{"compound": "C4H16Cl4CuN6", "space_group": "C2/c", "method": "r2SCAN+rVV10", "distance to the convex hull [meV atom⁻¹]": 116, "E_coh per atom [eV/atom]": 3.86, "D_calc [g/cm3]": 1.81}
{"compound": "Zn6Co6Hf", "space_group": "Immm", "method": "DFT (r2SCAN)", "unscreened plasma frequency [eV]": 3.47, "rms band velocity at the Fermi level [×10⁵ m/s]": 3.81, "electrical resistivity times electron MFP [×10⁻¹⁶ Ω m²]": 17.7, "plasma frequency along the direction where it is lowest [eV]": 3.21, "maximum plasma frequency [eV]": 3.79, "ρ × λ (best axis) [×10⁻¹⁶ Ω m²]": 16.0}
{"compound": "CsTlCuCl6", "space_group": "C2", "method": "r2SCAN+U+rVV10", "absolute value of the spin moment μS at the Cu site (SOC included) [μ_B]": 0.60, "spin contribution to the total magnetic moment with SOC [μB per formula unit]": 1.00}
{"compound": "EuCrGeO5", "space_group": "Pbam", "method": "r2SCAN+U", "average QTAIM atomic volume of Eu [Å³]": 14.9, "average QTAIM atomic volume of Cr [Å³]": 7.3, "average QTAIM atomic volume of Ge [Å³]": 7.2, "average QTAIM atomic volume of O [Å³]": 12.3}
{"compound": "Ir4Ru2La9", "space_group": "P-3c1", "method": "DFT (r2SCAN)", "DOS at the Fermi level [per eV per atom]": 0.53}
{"compound": "ThInNaBr6", "space_group": "P-31c", "method": "r2SCAN+rVV10", "number of electrons in occupied 5s states per In atom": 1.9, "occupied In 5s band center relative to the valence band maximum [eV]": -2.29, "number of electrons in occupied 5p states per In atom": 0.8, "number of electrons in occupied 6d states per Th atom": 2.1, "number of electrons in occupied 5f states per Th atom": 0.6, "occupied Th 5f band center relative to the valence band maximum [eV]": -2.14}
{"compound": "Ir2Ca2Ge", "space_group": "C2/c", "method": "DFT (r2SCAN)", "elastic stiffness constant C46 [GPa]": 2.7}
{"compound": "BiInBa2O", "space_group": "P2_1/m", "method": "r2SCAN+rVV10 shifted to the HSE06 gap", "theoretical onset energy in excess of the band gap Eg [eV]": 0.18, "direct absorption edge (α = 10 μm⁻¹) [eV]": 1.47, "coefficient of direct absorption for 589 nm light [per μm]": 28, "ideal PCE at 0.5 μm absorber thickness (direct transitions only) [%]": 9.7}